DFT results

Q: What does HSE06+D3 give for CuAlSeS (I212121, no. 24)?
A: The net moment is 0.00 μB per atom.

Q: What does DFT (r2SCAN) give for Rb3AuSi4 (Pmmn, no. 59)?
A: The net moment is 0.00 μB per atom.

Q: What does DFT (r2SCAN) give for Sc2Cu2Si3 (Cmcm, no. 63)?
A: The net moment is 0.00 μB per atom.

Task: estimate the DFT (r2SCAN) result for La8Zn7GeC8 (Cm) (remark: the magnetic order is undecided).
Answer: net moment 0.03 μB per atom

Q: What does DFT (r2SCAN) give for CuPt-ordered GaAs0.5P0.5 (R3m, no. 160)?
A: The net moment is 0.00 μB per atom.

Q: What does r2SCAN+rVV10 give for C4H6O3 (P21/c, no. 14)?
A: The net moment is 0.00 μB per atom.

Task: estimate the DFT (r2SCAN) result for Ca3Pd3In (Cmcm, no. 63).
Answer: net moment 0.00 μB per atom

Task: estimate the DFT (r2SCAN) result for Nb15CoB16 (Cmm2, no. 35).
Answer: net moment 0.00 μB per atom

Task: estimate the r2SCAN+U result for WP2O7 (Pa-3).
Answer: net moment 0.00 μB per atom

Task: estimate the DFT (r2SCAN) result for Tl2Zr3Te6 (C2/m, no. 12).
Answer: net moment 0.00 μB per atom

Q: What does DFT (r2SCAN) give for CuInSiS4 (I-4)?
A: The net moment is 0.00 μB per atom.

Task: estimate the r2SCAN+U result for zircon scandium vanadate.
Answer: net moment 0.00 μB per atom